formula	symmetry	system	theory	E_form [eV]
tetragonal LaV2Si2C	P4/mmm	neutral Si self-interstitial, supercell size: 24 atoms, reference: pure elements	DFT-PBEsol	4.1